First-principles data

| Formula | Case | Method | Remark | Adsorbate-induced vacuum level shift relative to the adsorbate-free surface [eV] |
|---|---|---|---|---|
| silanol-terminated SiO2 (α-cristobalite, (101) face) with 4.9 single ≡Si–OH sites per nm² | adsorbed product of the step O-CrO2Cl* + H2O → O-CrO2(OH)* + HCl (earlier: CrO2Cl2 binds at O-H and loses Cl as HCl), adsorbed at an areal density of 0.61/nm² | r2SCAN on r2SCAN+rVV10 geometries | the product may have lower forms | 0.19 |
| amorphous HfO2 bearing 6.7 fluorine atoms per square nanometer | intact adsorbed N2, adsorbed at an areal density of 0.84/nm² | r2SCAN on r2SCAN+rVV10 geometries | one small patch, and a learned potential made the glass; the surface is metastable, as it has a lower form | -0.24 |
| bare (0001) surface of α-Al2O3 | intact adsorbed WOCl4, adsorbed at an areal density of 0.73/nm² | r2SCAN on r2SCAN+rVV10 geometries | partly dissociated, with a bond stretched by over 18%; at best metastable, as a reacted form is lower; a bond of the surface opens | 0.37 |
| hydroxylated anatase TiO2(001), with 4.7 terminal OH per nm² | adsorbed product of the step O-H* + TiI4 → O-TiI3* + HI, coverage 0.78 per nm² | r2SCAN on r2SCAN+rVV10 geometries | the real surface's full reconstruction is left out; the product may have lower forms | 0.57 |